DFT results

Crystal  Symmetry  Method  Result
Sc<sub>6</sub>Sb<sub>3</sub>As<sub>2</sub>Se  C2/m  r²SCAN  partial DOS of Sc 3d states at E<sub>F</sub> per eV and Sc atom 0.36; partial DOS of Sb 5s states at E<sub>F</sub> per eV and Sb atom 0.001; partial DOS of Sb 5p states at E<sub>F</sub> per eV and Sb atom 0.087; partial DOS of As 4s states at E<sub>F</sub> per eV and As atom 0.001; partial DOS of As 4p states at E<sub>F</sub> per eV and As atom 0.053; partial DOS of Se 4p states at E<sub>F</sub> per eV and Se atom 0.042
MgIr2Ge  Cmcm  r²SCAN  ħω_p 4.98 eV; root-mean-square Fermi velocity 4.52 ×10⁵ m/s; ρ<sub>0λ</sub> product 11.0 ×10⁻¹⁶ Ω m²; minimum plasma energy ħω_p 2.78 eV; largest principal plasma frequency 6.32 eV; ρλ product along the best axis 7.60 ×10⁻¹⁶ Ω m²